Formula, Theory, Remark, Activation barrier from the adsorbed reactant [eV]
"H loss from cyclo[C(CH3)(O)CHCHCHCH]* to the surface, giving cyclo[C(CH3)(O)CHCCHCH]* + H*, on Rh(100)", r²SCAN+rVV10//rev-vdW-DF2, the same calculation in rev-vdW-DF2 missed its lab check, 0.90